Simulation summary

We ran PET-MAD-S 1.6 (machine-learned potential) on As2Ga5N2Sb (space group Cm) (remark: without LO-TO splitting) and found that its highest zone-center phonon is 555 cm⁻¹.

When Mn6O (space group P-31m) (-2.25% [11-20] uniaxial strain) is calculated with DFT (r2SCAN), the mean transverse strain is 0.751 %.

We ran r²SCAN+rVV10 on C16Co2F24Se8 (space group P-1) and found that its largest spin moment on one atom is 1.038 μB.

We ran DFT (PBEsol) on Al4CoTa2 (space group Cm) and found that its formation energy is -0.2 eV per atom.

When OSn2Zr2 (space group P4/mmm) is calculated with DFT (PBEsol), the calculated band gap is 0.0 eV.

We ran r²SCAN+rVV10 on ordered Cd0.125Hg0.375Zn0.5Se (space group P3m1) and found that its formation energy is -0.6 eV per atom.

When Hf4ZrMn5 (space group P4/mmm) (spins ferromagnetic) is calculated with DFT (r2SCAN), the density of states within about 0.4 eV of the Fermi level is 1.167 states/eV per atom, the spin polarisation near the Fermi level is -34.85 % and the largest spin moment on one atom is 1.557 μB.

When Mo4W5 (space group C2/m) is calculated with AM05, the density of states within about 0.2 eV of the Fermi level is 0.529 states/eV per atom.

When C18H4Cl4N4S4 (space group P-1) is calculated with PET-OMat-S+D3(BJ) (machine-learned potential) (remark: doubtful: it relaxed to a cell whose proportions differ from the given one's by over 8%), the formation energy is 0.0 eV per atom.

We ran DFT (r2SCAN) on InN5Sc2Y2 (space group Immm) and found that its onset of strong absorption (10 per μm) is 2.141 eV, its reflectance at 589 nm is 31.39 %, its refractive index at 589 nm is 3.489, its extinction coefficient at 589 nm is 0.434, its refractive index at 193 nm is 2.280 and its extinction coefficient at 193 nm is 1.900.

When AlCo3Ti2 (space group P4/mmm) (-2.25% biaxial strain parallel to (001), zero out-of-plane strain) is calculated with PBEsol+DMFT, the largest lasting moment of a d shell in the paramagnet is 0.452 μB, the largest instantaneous moment of a d shell is 1.611 μB and the mass enhancement of the quasiparticles is 1.522.

We ran hybrid DFT (HSE06) on Co3Fe3Mn (space group Fmm2) (-1.2% [010] uniaxial strain) and found that its calculated band gap is 0.0 eV.

When CoFe6Ni6PdPt2 (space group Cm) is calculated with PET-OMat-S (machine-learned potential), the volume is 11 Å³ per atom.

We ran DFT (r2SCAN) on Nb2NiSb (space group P21/m) and found that its volume is 17 Å³ per atom.

We ran DFT (r2SCAN) on Al3Zn3Zr2 (space group Pmmm) and found that its volume is 17 Å³ per atom.

We ran SOGGA on C10H4Sb2S2 (space group P21/c) and found that its density of states within about 0.4 eV of the Fermi level is 0.090 states/eV per atom.